First-principles data

Calculations on CuGe3As4 (space group Pmn21, No. 31) with LDA yield a ΔEf of 0.1 eV/atom.